DFT results

Calculations on Ar migration by the interstitial mechanism in Si3N4 (β-phase, charge 0) with r2SCAN meta-GGA (remark: this method missed its lab check) yield an E_m along [0 0 1] of 0.05 eV.
With r2SCAN meta-GGA, we obtain for the vacancy–H complex (V_O–H_i) in Si2N2O in Cmc2_1 (remark: v_O–H_i(+3) is lower with its parts further apart) a metastable transition level ε(+3/+2) measured from the VBM of -0.14 eV.
Calculations on the (10-10) surface of Sr3Cr2MoO9 in P-3m1 (ending in half a plane of O over SrCrO, 2 O and SrMoO, from the bulk band edges) with HSE06 hybrid DFT yield a VBM depth below vacuum of 6.28 eV.
Calculations on an AgAl3As2Te2(001) slab in P-4m2 (terminated by a half layer of Ag over Te) with r2SCAN+rVV10 yield a surface energy γ of 0.49 J m-2.
Calculations on WS2 in R3m with HSE06 hybrid DFT yield a calculated energy band gap of an isolated layer of 2.32 eV.
With r2SCAN meta-GGA, we obtain for the (0001) surface of TaWIr6 in P-6m2 (ending in WIr3 over TaIr3) a work function Φ of 5.46 eV.
Calculations on a random solid solution of Cr2.25Fe0.75C in Pnma with r2SCAN meta-GGA yield a site-averaged size of the atomic-sphere spin moment on chromium of 0.98 μB and a site-averaged size of the atomic-sphere spin moment on iron of 2.11 μB.
Calculations on a C12H12BN8Tl(100) slab in P-1 (terminated by Tl over H) with r2SCAN+rVV10 yield an out-of-plane displacement of outer thallium atoms (positive away from the slab centre) of -0.06 Å.
Calculations on a PrP3O9(001) slab in C222_1 (terminated by a half layer of O over O and PO3, from the bulk band edges) with r2SCAN meta-GGA (remark: 4f levels left out) yield a conduction band minimum below the vacuum level of 1.56 eV.
Calculations on the Ag vacancy (VAg) in AgInW2O8 in P2/c (in the growth that favours it most) with r2SCAN with HSE06 band edges (remark: further charges may be stable) yield a formation energy E_f of the defect with charge 0 for a Fermi level at the top of the valence band of 1.54 eV and a formation energy E_f of the defect with charge -1 for a Fermi level at the top of the valence band of 2.28 eV.
Calculations on a CoSb2(010) slab in Pnnm (terminated by Sb over Co) with r2SCAN meta-GGA yield a direction-averaged surface stress (tensile positive) of 0.3 N/m.
With r2SCAN meta-GGA, we obtain for a Heusler Co2NbGa(111) slab (terminated by a half layer of Ga over Co) an out-of-plane displacement of outer gallium atoms (positive away from the slab centre) of -0.16 Å.